Q: What does PET-OMat-S (machine-learned potential) give for neutral antisite Al on the Ga sublattice (Al_Ga) (site 2 of 4) in monoclinic Ga4AlPAs4 [Cm, no. 8] (30-atom cell, from the pure elements)?
A: The defect formation energy is -0.33 eV.